DFT results

formula, space group, case, method, remark, E_surf [J m⁻²]
HfOs, Pm-3m, "(110) surface, 9.1 Å film", PBE, doubtful: it includes the strain energy of another functional's geometry, 2.55